First-principles data

orthorhombic Te2SO7 (space group No. 31); r²SCAN+rVV10; density 4.66 g/cm³; energy above competing phases -46 meV/atom; cohesive energy 4.04 eV/atom [lab value: density 4.61 g/cm³ (calculated from X-ray cell)]
tetragonal GeSeS (space group No. 137); r²SCAN+D4; density 4.06 g/cm³; energy above competing phases 23 meV/atom [lab value: GeSeS (β): density 3.6 g/cm³ (after shock compression)]